According to r²SCAN, a La-for-Zr substitution adjacent to a N-for-O substitution in ordered Hf0.5Zr0.5O2 in Pc (an ordered alloy) has a trap level E_t − E_v (2+/+) of 0.82 eV, a trap level E_t − E_v (+/0) of 1.14 eV and a trap level E_t − E_v (0/2-) of 1.52 eV.
According to HSE06, Ti on Hf's site next to a vacancy of Hf in monoclinic HfO2 in P21/c (remark: the host may rearrange around Ti_Hf–v_Hf(0); the host may rearrange around Ti_Hf–v_Hf(-1); Ti_Hf–v_Hf can rearrange into a lower defect) has an acceptor ionization energy (0/-) of 1.92 eV and a trap depth E_c − E_t (0/-) of 3.76 eV.
At the r2SCAN+rVV10 with HSE06 band edges level, a Cl-for-O substitution in TiSnO3 in P2_1/m (site 2e at 0.81 0.25 0.33) shows a trap level E_t − E_v (+/0) of 1.99 eV, a donor ionization energy (+/0) of 1.10 eV, an acceptor ionization energy (0/-) of 2.60 eV and a trap depth E_c − E_t (0/-) of 0.49 eV.
According to r2SCAN with HSE06 band edges, an Al monovacancy in BaAl4S7 in Pmn2_1 (site 4b at 0.25 0.18 0.42) has a trap level E_t − E_v (3+/2+) of 0.28 eV, a trap depth E_c − E_t (3+/2+) of 3.88 eV, a trap level E_t − E_v (2+/+) of 0.69 eV, a trap depth E_c − E_t (2+/+) of 3.46 eV, a trap level E_t − E_v (+/-) of 1.38 eV and a trap depth E_c − E_t (+/-) of 2.77 eV.
According to PBE0, a F-for-O substitution adjacent to a Si monovacancy in zircon-type ZrSiO4 (remark: F_O–v_Si(+1) can rearrange into a lower defect; the host may rearrange around F_O–v_Si(+1); F_O–v_Si can rearrange into a lower defect) has a trap level E_t − E_v (+/0) of 2.21 eV.
According to r2SCAN with HSE06 band edges, Pd on the Na site in Na2PdO2 in Immm has an acceptor ionization energy (0/-) of 1.77 eV and a trap depth E_c − E_t (0/-) of 1.34 eV.
At the r2SCAN with HSE06 band edges level, Mg on La's site in La2Si2O7 in P1 (site 1a at 0.06 0.53 0.48) (remark: further charges may be stable) shows an acceptor ionization energy (0/-) of 1.17 eV and a trap depth E_c − E_t (0/-) of 4.99 eV.
According to DD-RSH-CAM, Zr on Er's site in Cs2NaErCl6 in Fm-3m (remark: further charges may be stable; 4f levels left out) has a trap level E_t − E_v (+/0) of 5.27 eV, a donor ionization energy (+/0) of 3.61 eV, an acceptor ionization energy (0/-) of 6.97 eV, a trap depth E_c − E_t (0/-) of 1.91 eV, a trap level E_t − E_v (-/2-) of 8.79 eV and a trap depth E_c − E_t (-/2-) of 0.09 eV.
At the HSE06 level, Al on Mg's site in Er2MgSe4 in Fd-3m (remark: 4f levels left out) shows a trap level E_t − E_v (+/0) of 2.15 eV and a donor ionization energy (+/0) of 0.03 eV.
At the r2SCAN with HSE06 band edges level, a Li-for-Sr substitution in α-Sr3(PO4)2 (site 6c at 0 0 0.21) (remark: further charges may be stable) shows an acceptor ionization energy (0/-) of 1.38 eV and a trap depth E_c − E_t (0/-) of 6.06 eV.
At the r2SCAN+rVV10 with HSE06 band edges level, a Sb monovacancy in chalcopyrite-type ZnSnSb2 shows an acceptor ionization energy (0/-) of 0.02 eV and a trap depth E_c − E_t (0/-) of 0.56 eV.
At the DD-RSH-CAM level, a F-for-S substitution in ordered GeSe0.75S0.25 in P-1 shows a trap level E_t − E_v (+/-) of 1.09 eV and a trap depth E_c − E_t (+/-) of 0.36 eV.
At the r2SCAN+rVV10 with HSE06 band edges level, Al on the Cd site in CdAlAsSe in R3m shows a trap level E_t − E_v (+/0) of 1.99 eV and a donor ionization energy (+/0) of 0.02 eV.
According to HSE06, an O-for-P substitution in BaCaZnP2 in Cmc2_1 (site 4a at 0 0.45 0.51) has a trap level E_t − E_v (+/0) of 1.18 eV and a donor ionization energy (+/0) of 0.02 eV.
According to r2SCAN with HSE06 band edges, Li on Cd's site in AgCd2GaS4 in Pmn21 has an acceptor ionization energy (0/-) of 0.49 eV and a trap depth E_c − E_t (0/-) of 1.73 eV.
At the HSE06 level, Te on the Cd site in ordered Hg0.125Cd0.875Te in F-43m (site 24g at 0.0 0.25 0.25) (remark: further charges may be stable) shows a trap level E_t − E_v (2+/+) of 0.29 eV, a trap depth E_c − E_t (2+/+) of 0.99 eV, a trap level E_t − E_v (+/0) of 0.41 eV and a donor ionization energy (+/0) of 0.87 eV.
At the r²SCAN level, a vacancy of O next to a vacancy of Zr in monoclinic ZrO2 in P21/c (remark: the host may rearrange around v_O–v_Zr(0)) shows a trap level E_t − E_v (0/2-) of 0.89 eV.
At the r2SCAN with HSE06 band edges level, N vacancy in Li8N2Te in I41md shows a trap level E_t − E_v (3+/2+) of 0.14 eV, a trap depth E_c − E_t (3+/2+) of 3.24 eV, a trap level E_t − E_v (2+/+) of 0.98 eV, a trap depth E_c − E_t (2+/+) of 2.41 eV, a trap level E_t − E_v (+/0) of 2.91 eV and a donor ionization energy (+/0) of 0.48 eV.
At the HSE06 level, a Zr-for-La substitution in LaCuHf2N4 in Cmcm (remark: further charges may be stable) shows a trap level E_t − E_v (+/0) of 1.01 eV and a donor ionization energy (+/0) of 0.00 eV.
At the PBE0 level, a C-for-O substitution adjacent to a P-for-Si substitution in low quartz (SiO2) shows a trap level E_t − E_v (+/0) of 3.62 eV.
According to HSE06, an Al-for-In substitution adjacent to a Zn-for-In substitution in bixbyite In2O3 in Ia-3 (remark: the host may rearrange around Al_In–Zn_In(+1)) has a trap level E_t − E_v (+/0) of 0.65 eV and a donor ionization energy (+/0) of 1.96 eV.
According to HSE06, interstitial Si in SrSi7N10 in Pc has a trap level E_t − E_v (+/0) of 3.49 eV, a donor ionization energy (+/0) of 1.83 eV, a trap level E_t − E_v (0/2-) of 4.36 eV, a trap depth E_c − E_t (0/2-) of 0.97 eV, a trap level E_t − E_v (2-/4-) of 4.77 eV and a trap depth E_c − E_t (2-/4-) of 0.55 eV.
At the r2SCAN with HSE06 band edges level, a La-for-Sr substitution in SrGa2O4 in P2_1/c (site 4e at 0.46 0.74 0.15) shows a trap level E_t − E_v (+/0) of 4.88 eV and a donor ionization energy (+/0) of 0.05 eV.
At the r2SCAN with HSE06 band edges level, an Al-for-Ge substitution in La3CuGeS7 in P6_3 (remark: further charges may be stable) shows an acceptor ionization energy (0/-) of 0.42 eV and a trap depth E_c − E_t (0/-) of 2.29 eV.